Task: estimate the TM result for Cs₂KCu₃As₂ in R3̄m (remark: doubtful: the cell and its end members may not have kept one structure).
Answer: alloy formation enthalpy from the R3̄m parent compounds K₃Cu₃As₂ and Cs₃Cu₃As₂ 60.99 meV per atom